compound; symmetry; theory; result
CdMg₃O₄; P3m1; PBE; mean electron mass 0.33 electron masses
Fe₅Co₃Pt₂; P4/mmm; rev-vdW-DF2; net moment 2.01 μB per atom